DFT results

| compound | space group | system | theory | remark | result |
|---|---|---|---|---|---|
| HfTiV2N4 | R3m | - | MACE-MPA-0 (machine-learned potential) | - | shear modulus (Hill average) 119.4 GPa; Young's modulus (Hill average) 308.6 GPa; elastic constant C11 381.9 GPa; elastic constant C12 152.6 GPa; elastic constant C13 189.8 GPa; elastic constant C33 402.0 GPa |
| SrPd2Sb2 | - | film with its surfaces parallel to the (100) planes, ~14 Å thick, outermost Pd replaced by Ni | HSE | - | work function 4.0 eV |
| CaScB4 | P6/mmm | zirconium dopant on a scandium site, 1 of 4 replaced | WC | - | density of states within about 0.4 eV of the Fermi level 0.263 states/eV per atom |
| VNiGe | Pnma | (110) surface plane, 7.7-Å-thick slab | HSE | - | calculated band gap 0.0 eV |
| ZrPdSn | P63/mmc | neutral Pd vacancy, 36-atom cell, from the pure elements | HSE | doubtful: it includes the strain energy of another functional's geometry | formation energy 1.9 eV |
| MgRh2PdB | P4/mmm | neutral rhodium-on-magnesium antisite, 30-site supercell | GGA-PBEsol | - | density of states within about 0.4 eV of the Fermi level 0.775 states/eV per atom |
| Ga2Al2TeSe5 | P1 | - | GW (G0W0@HSE06) | - | calculated band gap 2.4 eV |
| Sc5Zn4Al | P4/mmm | - | PET-OMat-S (machine-learned potential) | - | volume 19 Å³ per atom |
| Sr2Rh2Ga3 | C2/m | ruthenium dopant on a rhodium site, 1 of 8 replaced | GGA-PBEsol | doubtful: the cells may differ in a second way, such as a distortion that only some of them made, so their differences needn't come from the stated change | density of states within about 0.4 eV of the Fermi level 0.453 states/eV per atom |
| ZrCuGa | Pnma | (100) surface, 6.5 Å film | DFT-LDA | doubtful: it includes the strain energy of another functional's geometry | surface energy 2.3 J/m² |
| Al3BN2P2 | P3m1 | (11-20) surface plane, 4.9-Å-thick slab | GGA-PBEsol | - | electron affinity 4.0 eV |
| In3Ga5P2Sb6 | Pmm2 | neutral phosphorus vacancy (next to 4 Ga), 32-site supercell, all Δμ = 0 relative to the elemental phases | GGA-PBEsol | - | formation energy 2.0 eV |
| CaMg2CdTe3Se | Immm | - | GGA-PBEsol | - | volume 26 Å³ per atom |
| V3Ru | Cmcm | (001) surface, 8.4 Å film | r²SCAN | - | density of states within about 0.2 eV of the Fermi level 0.998 states/eV per atom |
| In3AlPAs3 | Pm | - | r²SCAN | - | lattice constant a 7.274 Å; lattice constant b 4.207 Å; lattice constant c 7.291 Å |
| RuGeSi | P4/nmm | (001) surface, 10.7 Å film | rev-vdW-DF2 | doubtful: it includes the strain energy of another functional's geometry | surface energy 1.2 J/m² |
| La2Ir3CuP4 | C222 | Mn substituting for Ir (4-fold site), 1 in 9 | BEEF-vdW | - | density of states within about 0.4 eV of the Fermi level 0.403 states/eV per atom; spin polarisation near the Fermi level -7.11 %; net spin moment of the cell 3.83 μB; largest spin moment on one atom 3.419 μB |
| AuCu | I41/amd | (100) surface, 11.3 Å film | r²SCAN | - | surface energy 1.3 J/m² |
| PdTl2F6 | Fm-3m | (110) surface plane, 9.0-Å-thick slab | HSE03 | - | calculated smallest direct gap 3.498 eV |
| La3Ag2NiSn3 | P-62m | - | BEEF-vdW | - | formation energy -0.5 eV per atom |
| Zr2Pt3PdSi4 | P-4m2 | neutral Pd interstitial, 40-atom cell | HSE | - | density of states within about 0.4 eV of the Fermi level 0.308 states/eV per atom |
| zircon-type HoVO4 | - | (110) surface plane, 10.0-Å-thick slab | HSE | - | largest spin moment on one atom 3.943 μB |
| Ni10AlGaAs2 | I4/mmm | - | GGA-PBEsol | - | bulk modulus 194 GPa |
| Sc2MoSi2 | P4/mbm | tantalum dopant on a scandium site, 1 of 12 replaced | r²SCAN | - | substitution energy 0.2 eV |